Computed values

r²SCAN+rVV10 run on HBr/Ge(100) at a coverage of 1.6 HBr per nm², starting from the clean p(2×2) buckled-dimer surface, 1.28 nm² supercell finished: Bader charge state (average net charge) of newly added H attached to 1 Ge = -0.29 e, average H–Ge bond length of added H bonded to 1 Ge = 1.535 angstrom
r²SCAN on HSE06 geometries run on beta-silicon nitride [P6_3/m], Hf_Si defect, charge -1, spin 1/2, about Cs symmetry, nucleus: Si with 4 N at 1.65 to 1.75 Å, 3.06 Å from the atom with the most spin, mean of 2 alike finished: Voronoi spin population of the atom = 0.015 electrons
PBEsol on HSE06 geometries run on cubic boron nitride, Vac_B defect, charge 0, spin 3/2, about Td symmetry, nucleus: B with 4 N at 1.56 Å, 3.85 Å from the atom with the most spin, mean of 12 alike finished: isotropic ¹¹B hyperfine coupling constant = 0.40 MHz, dipolar hyperfine coupling T of ¹¹B (A∥ = a_iso + 2T) = 0.31 MHz, CQ(¹¹B) = -0.04 MHz, Voronoi spin population of the atom = 0.004 electrons
optB88-vdW//r²SCAN+rVV10 run on clean Ru(0001), reaction [C5H5N]* + Ru(PhEt)(Et-chd) → [C5H5N]Ru(PhEt)* + Et-chd (Ru(PhEt)(Et-chd) = (1-ethyl-1,4-cyclohexadiene)(ethylbenzene)ruthenium) at a full inhibitor layer of pyridine (bound by pyridine → pyridine*; 2.5 per nm²), less one molecule per cell,, surface cell area 1.57 nm² (remark: not checked against measurements; from a constrained structure, not a true saddle; its electronic state is in doubt) finished: ΔE‡ relative to the separated reactants = 0.44 eV, activation barrier from the adsorbed state = 1.81 eV